Simulation summary

CoNiSi4 (space group Pmmn) was studied in SevenNet-l3i5 (machine-learned potential), where its formation energy equals -0.45 eV per atom. rhombohedral Pb3CdTe4 (space group R-3m) was studied in r²SCAN, where its formation energy equals -0.48 eV per atom. Within r²SCAN, trigonal BaSbAs (space group P3m1) is found to have a formation energy of -0.85 eV per atom. monoclinic Y7CoIrTe2 (space group Cm) was studied in r²SCAN, where its formation energy equals -0.85 eV per atom.